Formula  Symmetry  Case  Functional  Remark  Result
HfCp(NMe2)3 adsorbed on a free monolayer of MoS2  -  coverage 0.72 × 10¹⁴ cm⁻², molecular state  r²SCAN+rVV10  not checked against measurements  energy of adsorption, negative when adsorption is favorable -0.75 eV
O-enriched TiN(001)/monoclinic ZrO2(010)/TiN(001) heterostructure (O excess of 5.5 nm⁻²)  -  N atom (bonded to 6 Ti at 2.09 to 2.15 Å; 4.3 Å into the electrode from the electrode's outer plane) in a stack  LAK ΔSCF on r²SCAN geometries  atoms' shifts narrowly missed their lab check; one small model of the interface  nitrogen 1s photoelectron binding energy E_b below the Fermi level, calibrated to one experimental reference line 397.12 eV; ΔE_B(N 1s) relative to the mean line inside the electrode 0.00 eV
wurtzite Al0.75Sc0.25N(0001) film sandwiched between Zr-terminated ZrN(111) electrodes under short-circuit conditions  -  8 cation layers thick, ordered alloy with zigzag minority-cation chains, rocksalt ZrN strained to match the film, abrupt interfaces, single domain, layers numbered from the interface the polarization points away from  r²SCAN+rVV10  not checked against measurements  average cation charge from Bader analysis in cation layer 1 2.20 e; average cation charge from Bader analysis in cation layer 2 2.26 e; average cation charge from Bader analysis in cation layer 3 2.26 e; average cation charge from Bader analysis in cation layer 4 2.27 e; average cation charge from Bader analysis in cation layer 5 2.27 e; average cation charge from Bader analysis in cation layer 6 2.27 e
neutral Si–Ge bond hydrolysis in SiH(SiH3)2–GeH3 (SiGe cluster model) in water  -  3 additional explicit water molecules, pure water, associative pathway, not the lowest one found  LC-ωPBE-D3(BJ)/SMD//B3LYP-D4  this method missed its lab check; ωB97M-V's barriers for Ge and SiGe are far above those from measured etch rates  Gibbs energy of activation at 25 °C taken as the largest increase from the reactants or any preceding minimum 145.6 kJ/mol
otherwise H-terminated Si(001)-(2×1)  -  reaction Cl* + H* → HCl(g) (recombinative desorption) at neighbouring atoms of two dimers in one row (Si-Cl and Sn-H), surface supercell of 2.36 nm²  r²SCAN+rVV10  not checked against measurements  energy of reaction to the separated products 2.55 eV; reaction energy to the adsorbed products, before desorption 2.21 eV; product desorption energy 0.34 eV
gaseous PtH  -  name: platinum monohydride  ωB97M-V//ωB97X-D3(BJ)  not checked against measurements; spin-contaminated  first vertical ionization energy 9.24 eV
ZnF2(110)  -  reaction Zn(C2H5)* + F* + Zn(C2H5)2(g) → Zn(C2H5)2* + ZnF(C2H5)(g) at a top Zn atom (originally bonded to 5 F), cell area 1.65 nm²  rev-vdW-DF2//r²SCAN+rVV10  not checked against measurements; a state may be metastable  ligand uptake energy (negative = exothermic) 1.29 eV
the gas-phase dissociation SiCl2I → SiClI + Cl  -  -  PBE0-D3(BJ)//ωB97X-D3(BJ)  not checked against measurements  BDE(0 K) 3.05 eV
amorphous Si2N2O network  -  reaction Si-N + H2O → Si-OH + H-N of one molecule with one Si-N bond, product structure, from one representative bond of length 1.75 Å between the attacked Si (bound to 4 N) and the departing N (bound to 3 Si, at 109° and 121° to the bond)  r²SCAN+rVV10  a learned potential made the glass; the attacked bond doesn't fully break  Bader atomic charge Q of the attacked silicon centre 3.12 e; Bader charge on the leaving N atom -1.96 e; q_Bader(O of the molecule) -1.43 e; partial charge (Bader) on the transferred H 0.45 e
H-terminated Si(111) (one H per top Si atom) with 3.5 HCl per nm² adsorbed  -  cell area 1.15 nm²  r²SCAN+rVV10  a rebuilt layer, which a real surface needn't reach; this method missed its lab check on level shifts  shift of the vacuum level from the unmodified surface, relative to the potential deep in the slab 0.45 eV
gas-phase dissociative electron attachment e⁻ + SiMe3(dmp) → SiMe2(dmp)⁻ + CH3  -  dmp: 3-dimethylaminopropyl  ωB97M-V//ωB97X-D3(BJ)  not checked against measurements  thermochemical threshold E_th(0 K) 3.01 eV
gaseous butane  -  C atom (bonded to 2 H and 2 C; one of 2 alike), in the isolated-molecule limit  r²SCAN ΔSCF on r²SCAN+rVV10 geometries  -  vacuum-referenced C 1s core-level binding energy calibrated against one experimental peak 290.49 eV; carbon 1s core-electron binding energy shift (ΔCEBE) from C bonded to 4 H in gaseous CH4 -0.35 eV; initial-state contribution to the C 1s core-level shift relative to C bonded to 4 H in gas-phase CH4 0.35 eV; C 1s core-level shift minus its initial-state part, relative to C bonded to 4 H in gas-phase CH4 -0.70 eV
dissociative electron capture by gaseous SnF3(OH) to give SnF2(OH)⁻ and atomic fluorine  -  -  B2GP-PLYP-D3(BJ)//ωB97X-D3(BJ)  not checked against measurements  thermochemical threshold E_th(0 K) 0.80 eV
Mo((CH3)3CN)2(N(CH3)2)2 adsorbed on Mo(110) precovered with 14.3 Si per nm²  -  A = 1.75 nm²  rev-vdW-DF2  this method missed its lab check on clean surfaces; an adsorbed state may be short-lived  E_ad (negative = bound) -2.13 eV; E_ads − E_ads(clean surface), positive if weaker 2.55 eV
BaGa4 intermetallic  I4/mmm  DFT-r2SCAN optimised crystal structure  PBEsol + Boltzmann transport with a constant relaxation time  the same calculation in r2SCAN missed its lab check on Hall coefficients for a constant mean free path; the mean Hall coefficient's sign depends on the scattering that is assumed  ordinary R_H at 295 K (H ∥ a, low-field limit, negative if electron-like) 3.01 ×10⁻¹⁰ m³/C; ordinary part of the weak-field Hall coefficient at 295 K for H//c (R_H < 0 if electron-like) -0.773 ×10⁻¹⁰ m³/C; ordinary Hall coefficient R_0 in the weak-field limit at 295 K, averaged over directions (negative for electron-like carriers) 1.75 ×10⁻¹⁰ m³/C
the 180° domain wall on (010) in polar orthorhombic (Pca21) Hf0.5Zr0.5O2  -  with the tetragonal pattern kept and the polar layers in register, cations ordered in planes that alternate along c, at -3% biaxial strain across the polar axis  r²SCAN+rVV10  not checked against measurements  theoretical bandgap energy (of a single domain, on the supercell's k-mesh) 4.49 eV; theoretical bandgap energy (with the walls, on the supercell's k-mesh) 4.36 eV; VBM position relative to the single-domain VBM 0.14 eV; ΔE_CBM (vs. single domain) 0.01 eV
surface dissociation step Al(CH3)2Cl* + * → Al(CH3)2* + Cl* on Al/Rh-terminated RhAl(110)  -  -  harmonic transition-state theory on rev-vdW-DF2  this method missed its lab check on barriers  log10(k_f/s⁻¹) at 200 °C 12.0; log10(k_f/s⁻¹) at 300 °C 12.2; log10(k_f/s⁻¹) at 400 °C 12.3; log10 k_b (s⁻¹ per site, unit coverages) at 300 °C 12.2; log10 of the reactive uptake coefficient per gas-surface collision at T = 300 °C 0.0
gas-phase dissociative ionization e⁻ + ZnEtPh → ZnEt + Ph⁺ + 2 e⁻  -  -  PBE0-D3(BJ)//ωB97X-D3(BJ)  not checked against measurements  thermochemical threshold E_th(0 K) 11.58 eV
gas-phase dissociation InMe2(nPr) → InMe2 + nPr  -  -  ωB97M-V//ωB97X-D3(BJ)  not checked against measurements  BDE(0 K) 2.55 eV
rutile TiO2 supercell (16 formula units) containing 1 oxygen vacancy and 2 Nd substituting for Ti  -  energetically most favorable arrangement found, stress-free (P1), referred to the ideal rutile cell with a ≤ b  r²SCAN+rVV10  not checked against measurements; the rutile cell is partly reconstructed; the rutile cell can't hold a distortion that may lower it; the cell is polar, so this may be a frozen ferroelectric's response; undoped rutile TiO2 comes out much too soft; includes local shifts around the defects  polarization estimated from nominal ionic charges 11.3 μC/cm²
V_C near the interface of SiO2 on the polar faces of 4H-SiC  -  0.6 Å into the 4H-SiC from interface 2, the C face, (000-1), of 4H-SiC against SiO2, at a site bonded to 4 Si, Fermi level at the VBM of 4H-SiC, against graphite  r2SCAN  one site in one model; the defect moves or rebonds away from this site; not checked against measurements  E_f (q = +2) 1.95 eV; E_f (q = +1) 2.89 eV
α-quartz SiO2  -  fluorine–arsenic defect pair (F(i)–As(Si)), charge 0, atom: O with 1 Si at 1.65 Å and 1 As at 1.73 Å, 1.7 Å from the defect  r²SCAN ΔSCF  such values missed their lab check  O 1s core-electron binding energy shift (ΔCEBE) relative to the pristine lattice 0.14 eV; initial-state O 1s binding-energy shift with respect to the pristine crystal 0.66 eV; final-state contribution to the O 1s core-level shift relative to the perfect crystal -0.52 eV
zinc-blende InAs  F-43m  -  PBEsol (partly with r²SCAN force constants) + 3- and 4-phonon and isotope scattering  not checked against measurements; the host's gap nearly or wholly closes in this functional  average phonon scattering rate at 0.5 THz and 300 K 3.2 ns⁻¹; average phonon scattering rate at 1 THz and 300 K 7.5 ns⁻¹; average phonon scattering rate at 1.5 THz and 300 K 40 ns⁻¹; average phonon scattering rate at 2 THz and 300 K 110 ns⁻¹
step from cyclo[C(C(CH3)2)CHCHC(CH2)CHCH]* and O* (initial state) to cyclo[C(C(CH2)(CH3))CHCHC(CH2)CHCH]* and OH* (final state) on the Ru(0001) facet  -  -  harmonic transition-state theory on r²SCAN+rVV10//rev-vdW-DF2  the same calculation in rev-vdW-DF2 missed its lab check on barriers; the barrier may be too low, as DFT didn't follow the whole path  log10 of the forward reaction rate per site in s⁻¹ at unit coverages and 200 °C -3.0; log10 of the forward reaction rate per site in s⁻¹ at unit coverages and 300 °C -0.2; log10 of the forward reaction rate per site in s⁻¹ at unit coverages and 400 °C 1.8; log10 k_b (s⁻¹ per site, unit coverages) at 300 °C 1.1
an isolated pair of neutral Tc and Te atoms  -  lowest electronic state found, spin-unrestricted  scalar-relativistic r²SCAN  -  difference between the numbers of majority- and minority-spin electrons at 1.4 Å 1; difference between the numbers of majority- and minority-spin electrons at 1.5 Å 1; difference between the numbers of majority- and minority-spin electrons at 1.6 Å 1; difference between the numbers of majority- and minority-spin electrons at 1.8 Å 5; difference between the numbers of majority- and minority-spin electrons at 2 Å 5; difference between the numbers of majority- and minority-spin electrons at 2.2 Å 5
anatase-phase TiO2 doped with 1 Ti-site and 1 interstitial Be per 8-formula-unit cell  -  minimum-energy configuration among those examined, symmetry P1, at zero applied stress, ideal anatase axes ordered a ≤ b  PBEsol on r²SCAN+rVV10 geometries  not checked against measurements  mean Z*_aa(Ti) 6.13 e; average Z*_bb(Ti) 6.41 e; average c-axis Born charge of titanium 5.18 e; mean Z*_aa(Be) 2.01 e; average Z*_bb(Be) 2.10 e; average c-axis Born charge of beryllium 2.16 e
amorphous oxide with a metal composition of In:Ga:Zn = 5:1:3  -  O atom (bonded to 2 In and 2 Zn at 1.91 to 2.25 Å), non-defective cell, melt-quench realization 4  LAK on r²SCAN geometries  such values missed their lab check; a learned potential made the glass  ¹⁷O quadrupole coupling constant (C_Q) -2.25 MHz
SnO2 (P42/mnm) doped on the Sn site at an atomic ratio W/(W+Sn) of 4.17% (1.1×10²¹ cm⁻³)  -  neutral dopants arranged periodically, fixed undoped r2SCAN cell, without spin-orbit interaction  r2SCAN  not checked against measurements; dopant states pin the Fermi level, so the carrier count is an estimate  magnetic moment per dopant atom 1.25 μB; magnetisation projected onto the W atom 0.95 μB; magnetic moment on the neighbours of W -0.04 μB
gallium arsenide (GaAs)  -  tungsten at an interstitial site (W(i)), neutral charge state, defect density 1×10²⁰ cm⁻³  HSE06 (partly with r²SCAN force constants) + T-matrix and Boltzmann transport  the same calculation in r2SCAN missed its lab check; from a small supercell, whose images affect the defect strongly  lattice thermal conductivity κ_L at 300 K for a boundary mean free path of 20 nm 4.77 W m⁻¹ K⁻¹; lattice thermal conductivity κ_L at 300 K for a boundary mean free path of 100 nm 8.09 W m⁻¹ K⁻¹; lattice thermal conductivity κ_L at 300 K for a boundary mean free path of 1000 nm 12.7 W m⁻¹ K⁻¹
dissociative electron capture by gaseous SF2Br to give SFBr⁻ and atomic fluorine  -  -  r²SCAN-D4//ωB97X-D3(BJ)  not checked against measurements  thermochemical threshold E_th(0 K) 0.37 eV
polar orthorhombic (Pca21) Hf0.5Zr0.5O2 with Y on 12.5% of the cation sites and W on 6.25% of the cation sites  -  fully relaxed, single Hf13Zr13Y4W2O64 SQS  r²SCAN+rVV10  -  average Z*_Born(Y) 4.05 e; average Z*_Born(Hf) 5.27 e; average Z*_Born(Zr) 5.33 e; average Z*_Born(W) 6.57 e; average Z*_Born(O) -2.61 e
the reaction CH2CH* → CH2C* + H* on Si-terminated IrSi(011) (axes b < a < c)  -  -  RPBE//rev-vdW-DF2  not checked against measurements  energy change of the surface reaction, each species adsorbed on its own 0.43 eV